Calculated properties

When BaLa2ZnO5 (space group I4/mcm) is calculated with revPBE+D3, the calculated E$_g$^dir is 3.45 eV.